Calculated properties

According to r2SCAN+rVV10//rev-vdW-DF2, the reaction Co(acac)3* → Co(acac)2* + acac* on Si-terminated CoSi2(111) precovered with 5.4 Cl per nm² (1.49 nm² cell, acac: acetylacetonate) (remark: the same calculation in rev-vdW-DF2 missed its lab check on clean surfaces' barriers; the barrier may be far too high, as the path may not begin at the reactant's lowest pose; a lower path may have been missed; DFT didn't follow the whole path) has an ETS − EIS, with the adsorbed reactant as initial state of 0.96 eV and a transition-state level on the energy profile, with the gas-phase reactant as zero of -0.11 eV.

According to r2SCAN ΔSCF on r2SCAN+rVV10 geometries, a surface Mo atom (bonded to 10 Mo, and to N of the adsorbate; 0.1 Å above the adsorbate-free surface's top heavy atom) beside intact adsorbed HNEtMe on bare Mo(110) (coverage 0.89 per nm²) (remark: its lab check passed, but had no case like this) has an EB(Mo 3d5/2) (EF = 0, calibrated to one experimental line) of 227.84 eV, a ΔEB(Mo 3d5/2) relative to the substrate line of -0.06 eV, an initial-state contribution to the Mo 3d5/2 core-level shift relative to the substrate peak of 0.10 eV and a relaxation contribution to the Mo 3d5/2 chemical shift with respect to the substrate peak of -0.16 eV.

According to DFT (PBEsol), fluorine interstitial in an amorphous Al2O3 capacitor stack with Ru(0001) electrodes (3.5 Å inside the electrode from interface 2, 10.5×10¹³ per cm²) (remark: one site in one model; not checked against measurements) has an E_form (EF = electrode Fermi level, μ referenced to molecular F2) of 2.96 eV.

At the harmonic transition-state theory on RPBE//rev-vdW-DF2 level, the reaction HCOOH* → HCOO* + H* on Rh(111) precovered with 1.9 (MeCp) per nm² (1.57 nm² cell) (remark: the reactant is unbound in this method, so this means little) shows a base-10 logarithm of the forward reaction rate constant in s⁻¹ at 200 °C of 11.8, a base-10 logarithm of the forward reaction rate constant in s⁻¹ at 300 °C of 12.0 and a base-10 logarithm of the forward reaction rate constant in s⁻¹ at 400 °C of 12.2.

At the PBEsol on HSE06 geometries level, a nearest-neighbor Si(Al)–N(O) pair in theta-Al2O3 (charge +1, spin 1/2, on the Al site with 4 O at a mean 1.77 Å and the O site with 3 Al at a mean 1.79 Å, about C1 symmetry, nucleus: Al with 3 O at 1.74 to 1.78 Å and 1 N at 1.86 Å, 1.86 Å from the atom with the most spin) shows a ²⁷Al quadrupolar coupling constant of 6.81 MHz and an integrated spin magnetization in the atom's Voronoi volume of 0.002 electrons.

At the r2SCAN meta-GGA level, a nearest-neighbor O(N)–Fe(Ga) pair in α-GaN (in its lowest form at each charge) (remark: not checked against measurements) shows a relaxation volume in charge state 0 of 2.5 Å³, a biaxial strain coefficient of the formation energy, (001) plane, tensile strain positive, charge state q = 0 of -61 meV/%, a strain sensitivity of the defect formation energy under [100] uniaxial tensile stress, signed minimum over orientations (q = 0) of -21 meV/% and a rate of change of the formation energy with uniaxial-stress tensile strain along [100], q = 0, highest value over orientations of -19 meV/%.

According to RPBE//rev-vdW-DF2, Zn(C2H5)2(ads) on Ru(0001) at a preadsorbed hfac coverage of 1.3 nm⁻² (1.59 nm² cell, hfac: hexafluoroacetylacetonate) (remark: the same calculation in rev-vdW-DF2 missed its lab check on clean surfaces; an adsorbed state may be short-lived; it may split as it lands) has an Ead (negative = bound) of 0.32 eV.

According to ωB97M-V/SMD//B3LYP-D4, the aqueous cleavage of the Nb-N bond of NbO(OH)2-NHNbO(OH)2 (a cluster model of the oxidised surface of a nitride of Nb) by F⁻ (3 further explicit waters, etchant at 1 mol/L, a path on which the metal first binds the new group) (remark: this method missed its lab check; includes the metal's uptake of water; the metal may hold too few waters; forms with a further bridge, which can be much lower, were left out) has a Gibbs free energy of the reactant complex relative to the separated reactants at 25 °C of -73.2 kJ mol⁻¹, a G(TS1) − G(separated reactants) for Nb–F formation at 25 °C of -57.7 kJ mol⁻¹, a Gibbs energy at 25 °C of the second transition state, where the niobium–nitrogen bond breaks, referenced to infinitely separated reactants of -72.1 kJ mol⁻¹ and a relative Gibbs energy of the post-reaction complex (25 °C, separated reactants as zero) of -145.5 kJ mol⁻¹.